Calculated properties

The etch step *RuO3 + *O → RuO4(g) (the Ru is an adatom, and takes O from the terrace) on Ru(0001) with 4.0 O per nm² on its terrace (1.01 nm² cell) was studied in r2SCAN+rVV10 (remark: other bonds change too), where its ΔZPE of reaction with the products at infinite separation equals 0.02 eV.

Si-Si scission by NH2O⁻(aq) (Si model cluster: SiHF2-SiH3) (associative pathway, 3 additional explicit waters, etchant concentration 1 mol/L) was studied in PBE0-D3(BJ)/SMD//B3LYP-D4 (remark: this method missed its lab check), where its Gibbs free energy of the product complex relative to the separated reactants at 25 °C equals -144.0 kJ/mol.

Within r2SCAN meta-GGA, the Zn interstitial (Zn_i) in zinc-blende aluminium arsenide in #216 (in the lowest-lying minimum on its diffusion path) (remark: a rival form or path lies close; not checked against measurements) is found to have an Ω_rel at q = 0 of 12.6 Å3.

Within DD-PBE0 on HSE06 geometries, Bi on Ge's site next to a vacancy of Ge in diamond-cubic Ge in Fd-3m (at the measured lattice, charge 0, spin 1/2, about Cs symmetry, nucleus: Ge with 4 Ge at 2.44 to 2.46 Å, 4.18 Å from the atom with the most spin, mean of 2 alike) (remark: probably depends on the cell's size; sensitive to the k-mesh; rough, as it's sensitive to the k-mesh; the isotropic part lacks core polarization) is found to have an isotropic component of the germanium-73 hyperfine tensor of -3.26 MHz and a ⁷³Ge anisotropic hf coupling A_aniso (A∥ = A_iso + 2A_aniso) of -1.03 MHz.

A Ga atom (with a share of the trapped electrons; neighbours O at 1.86, 1.87 and 1.93 Å; nearest metal Ga at 2.47 Å; 1.64 Å from the defect) at an O vacancy holding one H (charge -1; as H on metal; the missing O was bonded to 1 In, 2 Ga and 1 Zn; nearest metals Ga at 1.6 Å, Ga at 1.8 Å, Zn at 2.5 Å, In at 2.8 Å and Ga at 3.3 Å) in amorphous In-Ga-Zn oxide (In:Ga:Zn = 2:3:1) was studied in HSE06 ΔSCF on r2SCAN geometries (remark: not checked against measurements; a learned potential made the glass; metals trap two of the electrons, and in HSE06 such forms are almost never as stable as charge +1; without the cell's charged background, about 0.2 eV higher per unit of positive charge), where its Ga 2p chemical shift in binding energy, referenced to the average of all Ga sites in the defect-free film equals -0.18 eV.

Within r2SCAN+rVV10//rev-vdW-DF2, the reaction Rh(CH3)(CO)2* + H* → Rh(CO)2* + CH4* on the Rh(100) surface (remark: the same calculation in rev-vdW-DF2 missed its lab check; the saddle is only one stage's, and another may be higher; DFT didn't follow the whole path) is found to have an activation energy relative to the separately adsorbed reactants of 0.63 eV.

Within DD-r2SCAN, the vacancy–N complex (V_La–N_O) in rhombohedral lanthanum aluminum oxide (minimum-energy configuration at every charge state) (remark: rough, as the host's stress is far from linear; not checked against measurements) is found to have a defect relaxation volume in charge state +1 at EF = E_VBM of 3.1 Å3 and a ΔV_rel (q = +1, EF = EC) of 1.8 Å3.

An O atom (bonded to 3 Ga; 3.38 Å from the defect) at interstitial H (charge +1; as a hydroxyl; nearest metals Ga at 2.3 Å, Ga at 2.6 Å, In at 2.7 Å, Zn at 3.0 Å and Ga at 3.2 Å) in amorphous indium gallium zinc oxide with an atomic ratio of In:Ga:Zn = 1:4:1 was studied in LAK on r2SCAN geometries (remark: such values missed their lab check; a learned potential made the glass), where its C_Q (e²qQ/h) of ¹⁷O equals 5.70 MHz.

Within DFT (PBEsol), AlN:Ca,Ti (8.33 and 8.33 cat%, respectively), layered hexagonal structure with the layers fixed flat (lattice-matched in plane to wurtzite (0001), biaxially strained by -3%, one SQS supercell (Al40Ca4Ti4N48)) (remark: not checked against measurements) is found to have a lattice constant a of 3.092 Å and a lattice constant c of 4.659 Å.

Within rev-vdW-DF2, the loss of one H atom from adsorbed (CH3)3CNH2 to the Mo(110) surface, leaving CH3C(CH2)(CH3)NH2* and H*, at an oxygen precoverage of 10.7 atoms per nm² (1.12 nm² of surface per periodic cell) (remark: this method missed its lab check on clean surfaces' barriers; the layer has a lower arrangement that the search missed; the layer rearranges into a higher form than its reference, and a lower one may exist; any barrier to entering the layer is left out) is found to have an ETS − E(gas-phase reactant) of -0.41 eV.

Within DD-r2SCAN, W at the Hf position (W_Hf) in polar orthorhombic hafnium dioxide in #29 (net magnetization 2 μB (q = 0), 3 μB (q = -1)) (remark: such values missed their lab check) is found to have an emission linewidth at 0 K for hole capture by the -1 charge state of 0.49 eV.

the gas-phase silylation Pt(acac)2 + SiH2Cl2 → Pt(SiHCl2)(acac) + Hacac (Hacac: acetylacetone (enol), acac: acetylacetonate) was studied in transition-state theory with Eckart tunneling on ωB97M-V//ωB97X-D3(BJ) (remark: not checked against measurements), where its log10 of the high-pressure-limit rate constant (cm³ molecule⁻¹ s⁻¹) at 100 °C equals -28.6, its log10 of the high-pressure-limit rate constant (cm³ molecule⁻¹ s⁻¹) at 200 °C equals -25.5, its log10 of the high-pressure-limit rate constant (cm³ molecule⁻¹ s⁻¹) at 300 °C equals -23.5 and its log10 of the high-pressure-limit rate constant (cm³ molecule⁻¹ s⁻¹) at 400 °C equals -22.1.

wurtzite Al0.67Sc0.33N with Mg on 2.08% of the cation sites and Si on 2.08% of the cation sites (stress-free, one quasi-random Al30Sc16SiMgN48 cell) was studied in DFT (PBEsol), where its ε11^S (static, ⊥ c) equals 9.98 and its static dielectric constant along c at fixed strain equals 13.91.

Within HSE06 hybrid DFT, C on Ga's site with added H near the interface of Si3N4 on the polar faces of GaN (d = 5.7 Å into GaN, interface 1: Ga-polar GaN(0001)/Si3N4) (remark: one site in one model; the passivant doesn't stay bonded at the defect) is found to have a total spin magnetic moment (q = +2) of 0.00 μB.

the gas-phase dissociative ionization e⁻ + Ti(tBu)(OMe)3 → Ti(OMe)3⁺ + tBu + 2 e⁻ was studied in ωB97M-V//ωB97X-D3(BJ) (remark: not checked against measurements), where its thermochemical reaction threshold ΔE(0 K) equals 8.74 eV.

Within rev-vdW-DF2, the AlH(CH3)2* → AlH(CH3)* + CH3* step on Al-terminated θ-CuAl2(001) at a pre-coverage of 2.2 Me2NCH2CH(Me)O per nm² (1.83 nm² cell, dmap: 1-dimethylamino-2-propoxide) (remark: this method puts whole depositions too far uphill; the layer rearranges into a higher form than its reference, and a lower one may exist; the surface itself rearranges) is found to have a reaction energy relative to isolated adsorbed species, without coadsorbate interactions of -0.19 eV.